Simulation summary

Q: What does r2SCAN+rVV10 give for C₁₁H₁₂Cl₂N₂OS₂ (P1̄)?
A: The distance between the nearest carbon and hydrogen atoms is 1.08 angstrom, the distance between the nearest carbon and oxygen atoms is 1.23 angstrom, the distance between the nearest carbon and nitrogen atoms is 1.29 angstrom, the nearest-neighbour spacing d(C–C) is 1.39 angstrom, the distance between the nearest carbon and chlorine atoms is 1.72 angstrom and the distance between the nearest carbon and sulfur atoms is 1.74 angstrom.